DFT results

r²SCAN gives Au6 Sc1 Y1 [Pmm2, No. 25] an elastic constant C<sub>11</sub> of 184 GPa, an elastic constant C<sub>12</sub> of 96.0 GPa, an elastic constant C<sub>13</sub> of 92.9 GPa, an elastic constant C<sub>22</sub> of 136 GPa, an elastic constant C<sub>23</sub> of 109 GPa and an elastic constant C<sub>33</sub> of 200 GPa.
r²SCAN predicts that Ni14 Pt1 V1 [P4/mmm, No. 123] has a saturation magnetisation μ_0M_s of 0.47 T and a Fermi-level spin polarization of -72 %.
r²SCAN predicts that Hf1 Sb3 Zr2 [Cmcm, No. 63] has a Sb 5p electron count per atom (filled states) of 3.5 and a centre of gravity of the occupied Sb 5p states with respect to the Fermi energy of -3.00 eV.
r²SCAN predicts that Al2 Co1 Y6 [Imm2, No. 44] has a site-resolved magnetic moment (Al) of -0.08 Bohr magnetons.
r²SCAN gives Ag1 Cu2 Hf1 [Fm-3m, No. 225] an ε<sub>1</sub> at 633 nm of -8.0 and an imaginary part of the relative permittivity at 633 nm of 9.2.
r2SCAN+rVV10 predicts that C<sub>15</sub>H<sub>8</sub>ClFO<sub>2</sub> [P-1, No. 2] has a Bader volume averaged over C sites of 10.1 Å3, a Bader volume averaged over H sites of 6.3 Å3, a Bader volume averaged over O sites of 16.3 Å3, a Bader volume averaged over Cl sites of 29.6 Å3 and a Bader volume averaged over F sites of 15.8 Å3.
r²SCAN gives Pr2SiO4Te [P21/c] an elastic constant C<sub>11</sub> of 112 GPa, an elastic constant C<sub>12</sub> of 48.7 GPa, an elastic constant C<sub>13</sub> of 55.0 GPa, an elastic constant C<sub>22</sub> of 175 GPa, an elastic constant C<sub>23</sub> of 63.4 GPa and an elastic constant C<sub>33</sub> of 159 GPa.
r²SCAN predicts that Bi1 N1 Sc4 Sn1 [Cmcm, No. 63] has a saturation magnetisation μ_0M_s of 0.13 T and a Fermi-level spin polarization of 33 %.
r2SCAN+rVV10 predicts that AmO<sub>2</sub>(H<sub>2</sub>AsO<sub>4</sub>)<sub>2</sub>·H<sub>2</sub>O [C2/c, No. 15] has a shortest H–O bond length of 0.97 Å, a shortest As–O bond length of 1.67 Å and a shortest Am–O bond length of 1.73 Å.
r²SCAN predicts that Ag6 Ba1 Zn6 [Immm, No. 71] has a reflectance at 450 nm of 67 %, a reflectance at 550 nm of 73 %, a reflectance at 633 nm of 76 % and a reflectance at 650 nm of 76 %.
r²SCAN gives Al1 B8 Nb2 Zr1 [P6/mmm, No. 191] an EFG tensor eigenvalue V<sub>zz</sub> for Zr of 4.45 ×10²¹ V/m², a η<sub>Q</sub>(Zr) of 0.00, a magnitude of the Zr quadrupole coupling constant of 18.9 MHz, a highest Zr NQR frequency of 5.68 MHz, an EFG tensor eigenvalue V<sub>zz</sub> for Nb of 3.16 ×10²¹ V/m² and a η<sub>Q</sub>(Nb) of 0.00.
HSE predicts that Ca2 Np1 P4 Pu1 [P2/m, No. 10] has a calculated electronic band gap of 0.00 eV.
r²SCAN gives Ac3 N8 P2 Pa1 [P-3m1, No. 164] a mean atomic volume of 15.0 Å³ per atom.
r²SCAN gives Ga3 Mg1 Ni4 [R-3m, No. 166] an E<sub>f</sub> of -0.35 eV per atom.
r2SCAN+rVV10 predicts that Bi4 F1 La4 O3 S8 [I-42m, No. 121] has a magnitude of the Bi quadrupole coupling constant of 206 MHz, a highest Bi NQR frequency of 34.3 MHz, an EFG tensor eigenvalue V<sub>zz</sub> for F of 0.32 ×10²¹ V/m² and a η<sub>Q</sub>(F) of 0.00.
HSE gives Bi2 Ga1 Mn1 O6 [P1, No. 1] a magnitude of the largest Mn magnetic moment within atomic spheres of 3.31 Bohr magnetons.
r²SCAN gives Sr6N3Br2F [P-3m1] an effective mass of electrons of 0.46 m_0.
HSE gives In1 K3 Np2 O9 [P-3m1, No. 164] a calculated direct band gap of 3.51 eV.
r2SCAN+U predicts that gadolinium nickelate [R-3c, No. 167] has a logarithmic volume derivative of the magnetic moment of 0.25 and a bulk modulus B of 187 GPa.
r2SCAN shifted to the HSE06 gap predicts that NaTl2InF6 [Fm-3m] has a direct absorption edge (α = 10 μm⁻¹) of 5.58 eV, an absorption coefficient at 589 nm from direct transitions of 0.00 per μm and an ideal PCE at 0.5 μm absorber thickness (direct transitions only) of 0.0 %.
r²SCAN predicts that As2 Ni1 Pd1 Sr1 [I-4m2, No. 119] has a Fermi-level density of states of 0.45 per eV per atom.
r²SCAN gives Ac1 I1 O6 Zn1 [P312, No. 149] an effective mass of electrons of 0.57 m_0.
r2SCAN+rVV10 predicts that N1 Sn1 Sr2 [Cmcm, No. 63] has a Sn 5s electron count per atom (filled states) of 1.7, a centre of gravity of the occupied Sn 5s states with respect to the Fermi energy of -7.09 eV, a Sn 5p electron count per atom (filled states) of 3.0, a centre of gravity of the occupied Sn 5p states with respect to the Fermi energy of -1.99 eV, a N 2p electron count per atom (filled states) of 4.8 and a centre of gravity of the occupied N 2p states with respect to the Fermi energy of -1.04 eV.
r2SCAN shifted to the HSE06 gap gives Al1 O6 Rb1 Ti2 [C2/c, No. 15] a n(589 nm) at 34° from c of 1.81, a b-axis refractive index at 589 nm of 1.87 and a principal refractive index at 589 nm (55° from a) of 1.88.